[DD-PBE0 on HSE06 geometries] HfZrO4 (space group Pc), W replacing Hf adjacent to La replacing Zr, polar orthorhombic phase, Hf and Zr in alternate (001) planes, charge 0, spin 1/2, about C1 symmetry, nucleus: Zr with 7 O at 2.03 to 2.26 Å, 3.48 Å from the atom with the most spin (remark: not checked against measurements): ⁹¹Zr quadrupole coupling constant CQ = 15.9 MHz
[hybrid DFT (HSE06)] m-ZrO2, Ga replacing Zr, charge +2, spin 3/2, about C1 symmetry, nucleus: Zr with 7 O at 2.02 to 2.29 Å, 2.29 Å from the atom with the most spin (remark: a lower, rearranged state exists): ⁹¹Zr quadrupole coupling constant CQ = -45.3 MHz, asymmetry parameter η = 0.24, net spin within the atom's Voronoi cell = -0.022 electrons, site-projected net spin of s character (PAW sphere) = -0.004 electrons, spin-up minus spin-down p occupation in the atom's PAW sphere = -0.001 electrons, integrated d spin density inside the atomic PAW sphere = -0.016 electrons